{"formula": "ZrTiN2O", "sg": "Cc", "xc": "PET-OMAD-S+D3(BJ) (machine-learned potential)", "cell volume per atom [A^3/atom]": 11.1}